With r2SCAN meta-GGA, we obtain for amorphous Ba₀.₃₇Si₀.₃₄Ge₀.₂₉O₁.₆₃ (remark: a learned potential made the glass) a static dielectric constant of 9.87.
With r2SCAN meta-GGA, we obtain for amorphous Si₀.₇₄B₀.₂₆OxNy (N/(N+O) = 0.63) (remark: a learned potential made the glass) a static dielectric constant of 6.40.
With r2SCAN meta-GGA, we obtain for non-crystalline Al$_{0.52}$Zr$_{0.33}$La$_{0.15}$O$_x$ (remark: a learned potential made the glass) a static dielectric constant of 16.3.
With r2SCAN meta-GGA, we obtain for La₀.₅Ti₀.₅ glass (remark: a learned potential made the glass) a mass density (ρ) of 5.761 g/cc, a CN_avg of 11.9, an average distance between bonded atoms of 3.326 Å and an E_form of 0.197 eV per atom.